acac adsorbed on Ru(10-11), acac: acetylacetonate | optB88-vdW//rev-vdW-DF2 (remark: the same calculation in rev-vdW-DF2 missed its lab check) | E$_{form}$ (ref. CH$_{4}$(g), H$_{2}$O(g), H$_{2}$(g)): 2.97 eV
CH$_{2}$CHC adsorbed on the Mo(110) surface | optB88-vdW//rev-vdW-DF2 (remark: the same calculation in rev-vdW-DF2 missed its lab check) | formation energy referenced to gas-phase CH$_{4}$ and H$_{2}$: 1.97 eV
amorphous InGaZnO$_{4}$ (quenching rate = 3 K/ps) with one O atom replaced by F, O site originally coordinated by two Ga (1.84, 1.86 Å) and one In (2.20 Å), Fermi level at the CBM, referenced to ½F$_{2}$ and ½O$_{2}$ | DD-PBE0 (remark: a learned potential made the glass; not checked against measurements; one site in one model) | E$_{form}$, charge state +1: 0.51 eV | E$_{form}$, charge state -1: 0.94 eV